Computed values

crystal & case & functional & remark & result \\
\hline
the gas-phase dissociation Te(vinyl) → Te + C2H3 & - & r2SCAN-D4//ωB97X-D3(BJ) & not checked against measurements & BDE at 0 K 2.57 eV \\
dissociation of adsorbed Ir(CH$_2$CHCHCH$_2$) into adsorbed Ir(CH$_2$CHCCH$_2$) and H on Ir(211) & - & rev-vdW-DF2 & this method missed its lab check & reaction barrier measured from the adsorbed reactant 0.75 eV \\
single Pt adatom on a (1×1) Pt monolayer on W(110) & - & transition-state theory on PBEsol with r2SCAN+rVV10's prefactor & not checked against measurements; the added element's arrangement is assumed & jump rate per path along the easiest diffusion direction at 25 °C 32000 s⁻¹; jump rate per path along the easiest diffusion direction at 100 °C 1e+06 s⁻¹; jump rate per path along the easiest diffusion direction at 250 °C 5.5e+07 s⁻¹; jump rate per path along the easiest diffusion direction at 400 °C 5e+08 s⁻¹ \\
F atom loss from gaseous SF$_3$ to form SF$_2$ & - & ωB97M-V//ωB97X-D3(BJ) & not checked against measurements & BDE at 0 K 2.45 eV \\
step Ti(CH$_3$)$_2$* + H* → Ti(CH$_3$)* + CH$_4$* on the Si-terminated (111) facet of the C54 phase of TiSi$_2$ & - & rev-vdW-DF2 & this method missed its lab check; a lower path, on which other bonds change too, may exist & reaction barrier referenced to the separately adsorbed reactants 0.86 eV \\
C$_2$H$_2$ adsorbed on Ru/Si-terminated CsCl-type RuSi(110) & - & r2SCAN+rVV10//rev-vdW-DF2 & the same calculation in rev-vdW-DF2 missed its lab check on binding energies & adsorption free energy in the harmonic approximation at 200 °C and 10 Pa -0.78 eV; adsorption free energy in the harmonic approximation at 300 °C and 10 Pa -0.52 eV; adsorption free energy in the harmonic approximation at 400 °C and 10 Pa -0.26 eV \\
a 5-atom Mo cluster on bare β-Si3N4(0001) & lowest form found, unreacted with the surface & rev-vdW-DF2 & the same calculation in r2SCAN+rVV10 missed its lab check; an atom lies within the surface; the surface is metastable, as it has a lower form & cluster binding energy per atom vs. separated adatoms on the surface (positive = bound) -0.03 eV; reaction energy for cluster(N) → cluster(N−1) + isolated adatom, all adsorbed -0.73 eV; formation energy per atom relative to the bulk metal 1.10 eV; per-atom atomisation energy of the adsorbed cluster into gas-phase atoms, leaving the clean slab 5.66 eV; dissociation energy into adsorbed 3-atom and 2-atom clusters -1.71 eV \\
CH$_2$OH(ads) on NiSi(111) with Ni/Si termination & - & r2SCAN+rVV10//rev-vdW-DF2 & the same calculation in rev-vdW-DF2 missed its lab check & reaction energy to form it from the gases CH$_4$, H$_2$O and H$_2$ 0.50 eV \\
clean Co(0001) surface & surface Co atom (bonded to 9 Co, and to Cl and Mo of the adsorbate; 0.1 Å above the adsorbate-free surface's top heavy atom; one of 4 alike) beside intact adsorbed MoCl5, at a coverage of 1.19/nm² & PBEsol ΔSCF on r2SCAN+rVV10 geometries & its lab check passed, but had no case like this; at best metastable, as a reacted form is lower; about the mean of a spin-split line & cobalt 2p3/2 core-electron binding energy shift (ΔCEBE) from the same level in the substrate -0.17 eV \\
homogeneous gas reaction in which In(CH$_3$)$_3$ and Si$_2$H$_6$ swap ligands to yield InH(CH$_3$)$_2$ and CH$_3$SiH$_2$SiH$_3$ & - & ωB97X-D3(BJ) & - & reaction entropy change ΔS at 298 K and a pressure of 1 bar 2.8 J/(mol K); zero-point energy correction to the reaction enthalpy 0.6 kJ/mol \\
an O vacancy with added 2 H near the interface of amorphous Al2O3 on amorphous InGaZn4O7 & 0.2 Å into the amorphous InGaZn4O7 from interface 2 & hybrid DFT (HSE06) & one site in one model; a lower structure may be missing; the passivant doesn't stay bonded at the defect; includes a wider rearrangement of the stack; not checked against measurements & energy released on binding 2 free H atoms, for E$_F$ = E$_{VBM}$ of amorphous InGaZn$_4$O$_7$ 10.38 eV; binding energy of 2 H relative to free atoms (positive = bound), with the Fermi level at midgap of amorphous InGaZn$_4$O$_7$ 7.91 eV \\
sigma-3 asymmetric tilt grain boundary (55$\bar{1}$)/(117) with tilt axis [1$\bar{1}$0] in fcc Ag & - & LAK + Landauer transport & the same calculation in r2SCAN missed its lab check; a lower structure may exist & areal resistance 0.0998 fΩ m²; mean reflection coefficient for electrons arriving from the (55$\bar{1}$) grain 10.1 %; mean reflection coefficient for electrons arriving from the (117) grain 6.12 %; Landauer conductance per unit area 0.8118 ×10¹⁵ S/m² \\